Computed values

crystal  space group  system  functional  bulk modulus B [GPa]
cubic Hf1 O6 Pb2 Ti1  Fm3̄m  -  PBEsol  186
Fe3Co5  Amm2  -  SevenNet-l3i5 (machine-learned potential)  185
cubic perovskite cesium cadmium chloride  -  -  PBEsol+D3  40
tetragonal Hf1 N2 Ti1  P4/mmm  on the lattice of HfZrN2  PBE  165
PTaF8  Cmmm  -  PET-MAD-S 1.6+D3(BJ) (machine-learned potential)  14
orthorhombic Ag1 Hf2  Cmmm  -  PET-OMat-S (machine-learned potential)  99
InAlAsSb  Pmm2  on the lattice of InGaAsSb  PBEsol  55
Ba2ZrRuO6  P4/mmm  -  SevenNet-0 (machine-learned potential)  149